{"compound": "monoclinic Al4Ga2Be2O11(100)", "space_group": "No. 15", "method": "PBEsol", "surface energy [J/m^2]": 1.48}
{"compound": "wurtzite GeSi", "space_group": "P63mc", "system": "(0001) surface", "method": "r²SCAN+rVV10", "remark": "may be polar", "surface energy [J/m^2]": 1.75}
{"compound": "Na2RhF6", "space_group": "P-31m", "system": "(10-11) surface", "method": "r²SCAN", "surface energy [J/m^2]": 0.28}
{"compound": "tetragonal Al2Au4Zr(110)", "space_group": "No. 139", "method": "r²SCAN", "surface energy [J/m^2]": 0.91}
{"compound": "Bi3GeVMoO12", "space_group": "P1", "system": "(021) surface", "method": "r²SCAN", "surface energy [J/m^2]": 0.48}
{"compound": "rock-salt TiN", "space_group": "Fm-3m", "system": "(100) surface", "method": "LDA", "surface energy [J/m^2]": 1.72}
{"compound": "Ra9Sn4O17", "space_group": "I-4", "system": "(100) surface", "method": "r²SCAN", "surface energy [J/m^2]": 0.76}
{"compound": "BaCa4Te5", "space_group": "C2/m", "system": "(31-2) surface", "method": "r²SCAN+rVV10", "surface energy [J/m^2]": 0.42}
{"compound": "ThIr4Pt8", "space_group": "I4/mmm", "system": "(310) surface", "method": "r²SCAN", "surface energy [J/m^2]": 1.91}
{"compound": "trigonal Hf4Sb2N3(0001)", "space_group": "No. 164", "method": "r²SCAN", "surface energy [J/m^2]": 0.05}
{"compound": "orthorhombic dimanganese boride(010)", "method": "r²SCAN", "surface energy [J/m^2]": 2.59}
{"compound": "monoclinic WTaY5O12(001)", "space_group": "No. 5", "method": "r²SCAN", "remark": "may be polar", "surface energy [J/m^2]": 1.43}